First-principles data

crystal	symmetry	method	N(E) within ~0.2 eV of EF [states/eV per atom]	degree of spin polarisation around EF [%]	maximum site-projected spin moment [μB]
V2SSe3	P3m1	PBE+D3(BJ)	0.401	-27.81	0.812